Calculated properties

Calculations on TiMnRuSn (F-43m) with PBEsol+SOC yield a net magnetic moment μ of 0.23 μB/atom.
Calculations on monoclinic HfMo2S5Se5Ti2 (Cm, monoclinic) with HSE06 yield a net magnetic moment μ of 0.26 μB/atom.
With PBEsol, we obtain for a (101)-oriented tetragonal Fe4Hf5Mn surface (P4/mmm, tetragonal) (d_slab = 12.2 Å) a net magnetic moment μ of 0.28 μB/atom.
Calculations on a (10-10)-oriented hexagonal Co3FeY2 surface (P6_3/mmc, hexagonal) (d_slab = 13.2 Å) with HISS (remark: doubtful: the cells may be in different spin or electronic states, so their differences needn't come from the stated change) yield a net magnetic moment μ of 1.05 μB/atom.